First-principles data

Task: estimate the DFT-PBE result for PbSi$_3$C$_2$Ge$_2$ (Pm, #6) (-1% strain applied along the [001] axis).
Answer: DOS within ~0.4 eV of E$_F$ 0.206 states/eV per atom

Task: estimate the MACE-MPA-0 (machine-learned potential) result for ScTaPt$_2$ intermetallic (Amm2, #38).
Answer: ΔE$_f$ -0.9 eV atom⁻¹

Q: What does DFT-PBE give for the yttrium scandium indium nitride YScInN$_3$ (P3m1, #156)?
A: The V/N is 13 Å^3/atom.

Task: estimate the DFT-PBEsol result for Cr3Si-type V$_3$As (+1% (110) biaxial strain).
Answer: strain energy 2.794 meV per atom and average of the two in-plane principal stresses (tension taken as positive) 3.768 GPa